Simulation summary

r²SCAN run on monoclinic Ag4CuSn3Se8 in C2/m finished: magnitude of the Cu spin magnetic moment with spin-orbit coupling = 0.23 Bohr magnetons
r²SCAN+U run on tetragonal Rb2USCl5 in I4mm finished: magnitude of the U spin magnetic moment with spin-orbit coupling = 1.04 Bohr magnetons
r²SCAN run on tetragonal Mn4Rh4Pt5 in I4/m finished: magnitude of the Mn spin magnetic moment with spin-orbit coupling = 3.90 Bohr magnetons, magnitude of the Pt spin magnetic moment with spin-orbit coupling = 0.17 Bohr magnetons
r²SCAN run on MnCo2Pt9 in P4/mmm finished: magnitude of the Mn spin magnetic moment with spin-orbit coupling = 4.06 Bohr magnetons, magnitude of the Co spin magnetic moment with spin-orbit coupling = 2.29 Bohr magnetons, magnitude of the Pt spin magnetic moment with spin-orbit coupling = 0.24 Bohr magnetons, net spin moment with SOC = 10.51 μB per formula unit
r²SCAN run on orthorhombic FeRhPt3 in Cmcm finished: magnitude of the Fe spin magnetic moment with spin-orbit coupling = 3.48 Bohr magnetons, magnitude of the Rh spin magnetic moment with spin-orbit coupling = 0.88 Bohr magnetons, magnitude of the Pt spin magnetic moment with spin-orbit coupling = 0.35 Bohr magnetons, net spin moment with SOC = 5.24 μB per formula unit
r²SCAN+U run on orthorhombic Ac2FeSbO7 in Imma finished: magnitude of the Fe spin magnetic moment with spin-orbit coupling = 4.05 Bohr magnetons
r²SCAN run on NaNpTiO5 in C2/c finished: magnitude of the Np spin magnetic moment with spin-orbit coupling = 1.66 Bohr magnetons, net spin moment with SOC = 1.89 μB per formula unit
r²SCAN run on orthorhombic MnAu14Sb in Amm2 finished: magnitude of the Mn spin magnetic moment with spin-orbit coupling = 4.30 Bohr magnetons